formula & symmetry & theory & remark & formation energy from the elements [eV/atom] \\
\hline
cubic AgPtSbZn & F$\bar{4}$3m, no. 216 & RPA@r2SCAN & - & 0.02 \\
Hf2N2Se & P-3m1 & LDA & doubtful: it includes the strain energy of another functional's geometry & -1.90 \\
tetragonal B$_{2}$Ti$_{2}$Zr & I4/mmm, no. 139 & rev-vdW-DF2 & doubtful: it includes the strain energy of another functional's geometry & -0.52 \\
tetragonal AgAsIn$_{2}$Te$_{2}$ & I$\bar{4}$m2, no. 119 & r²SCAN & - & -0.37 \\
orthorhombic ordered CdS$_{0.75}$Te$_{0.25}$ & Amm2, no. 38 & GGA-PBEsol & - & -0.54 \\
orthorhombic Cd$_{3}$Se$_{2}$Te & Imm2, no. 44 & GGA-PBEsol & - & -0.49 \\
Ba2HgS2Br2 & C2/m & r²SCAN & - & -1.88 \\
Nb3Mo2Pd & P4/mmm & GGA-PBEsol & - & -0.13 \\
Zr3MoN4 & Pmm2 & r²SCAN & - & -1.48 \\
orthorhombic B$_{2}$NbRe & Amm2, no. 38 & r2SCAN+rVV10 & - & -0.52 \\
tetragonal ordered Pd$_{3}$AuZn$_{1.5}$Cd$_{0.5}$ & I4mm, no. 107 & SevenNet-0 (machine-learned potential) & doubtful: it relaxed to a cell whose proportions differ from the given one's by over 8% & -0.39 \\
monoclinic ordered Cd$_{0.5}$Hg$_{0.25}$Zn$_{0.25}$Te & Cm, no. 8 & HSE & - & -0.52 \\
K6AgAuO2 & P-6m2 & HSE & - & -0.59 \\
ZrPbS3Se & Cmc21 & r2SCAN+D3(BJ) & - & -1.07 \\
tetragonal IrTi$_{2}$ & I4/mmm, no. 139 & r2SCAN+SOC & - & -0.78 \\
trigonal GaN$_{4}$Sb$_{3}$ & P3m1, no. 156 & GGA-PBEsol & - & 0.40 \\